{"compound": "Ti2NbZnN", "space_group": "P4/mmm", "method": "r²SCAN", "⟨ε_2^inter⟩ (800–2500 nm)": 35}
{"compound": "SrGe2As2", "space_group": "P42mc", "method": "r2SCAN+rVV10", "hull distance [meV per atom]": 28, "E_coh per atom [eV per atom]": 3.80, "density ρ [g/cm^3]": 5.08}